| Crystal | Symmetry | System | Functional | Result |
|---|---|---|---|---|
| monoclinic C₂₂F₁₄ | C2/m | - | HSE06+D3 | heat of formation -0.55 eV/atom |
| tetragonal Ti₂Si | I4/mcm | (101) surface | DFT (r2SCAN) | WF 3.57 eV |
| orthorhombic ScZr₂N₃ | Immm | - | DFT (r2SCAN) | magnetic moment 0.00 Bohr magnetons per atom |
| Mn3RhAs4 | P2/m | (21-1) surface | DFT (r2SCAN) | surface energy per unit area 0.87 J/m2 |